DFT results

DFT (LDA) run on α-V2O5, neutral v(V) center, 28-atom cell, V-rich (remark: doubtful: it includes the strain energy of another functional's geometry) finished: formation energy = 12.4 eV
MACE-MPA-0 (machine-learned potential) run on TaW3S6Te2 (No. 156), neutral Te(S) center (site 3 of 6), 36-atom cell, from the pure elements (remark: doubtful: it includes the strain energy of another functional's geometry) finished: formation energy = 1.7 eV
PBE+D3 run on AuCuAl2O4 (No. 187), neutral V(O) center (next to 3 Al and 1 Cu), 32-atom cell, from the pure elements (remark: doubtful: it includes the strain energy of another functional's geometry) finished: formation energy = 5.4 eV
DFT-PBEsol run on Zn2GaAl3O8 (P1), neutral Ga-on-Al antisite (site 1 of 3), 28-atom cell, from the pure elements finished: formation energy = 2.6 eV